First-principles data

Formula, Space group, System, Method, Remark, Result
SrBiO2Br, "Cmcm, No. 63", interstitial hydrogen (H_i), hybrid DFT (HSE06), further charges may be stable, (1+/1−) thermodynamic transition level above the valence band edge 3.19 eV; (1+/1−) thermodynamic transition level below the conduction band edge 1.06 eV
double perovskite Sr2DyNbO6, -, antisite dysprosium on the niobium sublattice (DyNb), r2SCAN with HSE06 band edges, further charges may be stable, number of unpaired spins in the 0 charge state (4f electrons not counted) 0.00; number of unpaired spins in the -1 charge state (4f electrons not counted) 1; number of unpaired spins in the -2 charge state (4f electrons not counted) 0.00
BaGe7P12, R-3, "(11-20) surface, ending in half a plane of BaGe over P, from the bulk band edges", DFT (r2SCAN), -, CBM depth below vacuum 3.33 eV
Cs3Y(PO4)2, "P21, No. 4", "substitutional zirconium impurity at the yttrium site (ZrY), at (0.16, 0.15, 0.66), Wyckoff 2a", r2SCAN with HSE06 band edges, -, (1+/0) thermodynamic transition level above the valence band edge 5.21 eV; donor ionization energy (1+/0) 1.04 eV; acceptor ionization energy (0/1−) 6.18 eV; (0/1−) thermodynamic transition level below the conduction band edge 0.08 eV